Calculated properties

compound & system & method & remark & result \\
\hline
hydroxylated monoclinic HfO2(-111), with 2.3 terminal OH and 2.3 bridging OH per nm² & reaction OH* + MeOH → OMe* + H2O (surface group's replacement), 1.31 nm² cell & RPBE//r2SCAN+rVV10 & not checked against measurements & initial-state adsorption energy ΔE$_{ads}$ (negative if energetically favourable) -0.56 eV; net energy change from isolated reactants to isolated products 0.26 eV; relative energy of the adsorbed product state before desorption (separated reactants = 0) -0.10 eV; ΔE for desorption of the volatile product 0.37 eV \\
gas-phase conversion of ZrHCl$_{3}$ to ZrH$_{2}$Cl$_{2}$ via protonolysis by H$_{2}$ with release of HCl & - & collision-limit rate theory on CCSD(T)//ωB97X-D3(BJ) & the same calculation in ωB97M-V missed its lab check on rates; no saddle was found, and the real rate may be far lower & log10 rate constant (upper bound, cm3 molecule-1 s-1, 100 °C, high-P limit) -36.4; log10 rate constant (upper bound, cm3 molecule-1 s-1, 200 °C, high-P limit) -30.3; log10 rate constant (upper bound, cm3 molecule-1 s-1, 300 °C, high-P limit) -26.3; log10 rate constant (upper bound, cm3 molecule-1 s-1, 400 °C, high-P limit) -23.5 \\
aqueous cleavage of the Si-H bond of SiH2(CH3)-H (a cluster model of hydrogen-rich SiC or SiCO) by water & neat H₂O, direct path not via an adduct, 3 added explicit H₂O & DLPNO-CCSD(T)/CBS//B3LYP-D4 plus ωB97M-V/SMD solvation & this method missed its lab check; the change with temperature is unreliable & per-bond log10 TST rate (rate in s⁻¹) in water alone at T = 80 °C -11.1; per-bond log10 TST rate (rate in s⁻¹) in water alone at T = 160 °C -8.1 \\
hydroxylated α-cristobalite SiO$_{2}$(101) (single silanols, 4.9 OH/nm²) & band of the antisymmetric C-H stretch of CH3 bonded to C (6 modes per cell) at the reacting site after the step O-HfCl3* + tBuOH → O-HfCl2(OtBu)* + HCl (earlier: HfCl4 binds at O-H and loses Cl as HCl), computational cell 1.6 nm² in area & r2SCAN+rVV10 & such values missed their lab check in r2SCAN+rVV10; the product may have lower forms & lower end of the band's harmonic frequency range 3072 1/cm; maximum harmonic wavenumber among the band's modes 3113 1/cm \\
CH$_{3}$OH(a) → CH$_{2}$OH(a) + H(a) on the Rh(211) surface with a preadsorbed chlorine density of 5.6 atoms/nm² & slab area 1.07 × 10⁻¹⁴ cm² per cell & harmonic transition-state theory on RPBE//rev-vdW-DF2 & the barrier may be too high, as the path starts above the reactants' lowest state; any barrier to entering the layer is left out & log10 of the probability of reaction per impinging gas molecule at 300 °C, provided the layer does not block it -11.4 \\
amorphous 3:2:1 indium-gallium-zinc oxide & In atom (bonded to 5 O; to 6 O without the defect; 2.53 Å from the defect) at an O vacancy with two H 2.1 and 4.1 Å away (charge +2; as one H on metal and a hydroxyl; the missing O was bonded to 1 In and 2 Ga; the metals nearest to the vacant site are Ga at 2.4 Å, In at 2.5 Å, Ga at 2.6 Å, In at 3.2 Å and In at 3.3 Å) & r2SCAN meta-GGA & such values missed their lab check, which had only other elements; a learned potential made the glass; the sign means little, as η is near 1 & ¹¹⁵In quadrupolar coupling constant C_Q 153 MHz; η$_{Q}$ 0.98 \\
a free-standing (001) film of 6 cation layers cut from monoclinic (P21/c) Hf0.5Zr0.5O2 & Hf and Zr in alternate planes, 2×1 cell, bare, doped with 2 Y for Hf and 1 O vacancy per 53 Å² cell, dopants in the middle layers & one-shot HSE06 on r2SCAN+rVV10 orbitals and geometries & not checked against measurements & E$_{sol}$ (from bixbyite Y$_{2}$O$_{3}$, releasing m-HfO$_{2}$) 0.625 eV per Y \\
oxygen-doped 2H-WSe$_{2}$ (P63/mmc) at a doping concentration of 2.0×10²¹ cm⁻³ (6.25% of Se sites) & bulk layered material, ordered neutral dopants, lattice constants fixed at pristine r2SCAN+rVV10 values, SOC neglected & r2SCAN on r2SCAN+rVV10 geometries & not checked against measurements & separation above the conduction band edge of the valley at 0.25 of the way from K to H, undoped host 0.255 eV; change on doping in the energy of the conduction valley at 0.25 of the way from K to H relative to the band edge -0.267 eV; depth of the K hole valley below the top of the valence band in the undoped host 0.224 eV; doping-induced change in the depth of the K valence valley below the VBM 0.229 eV \\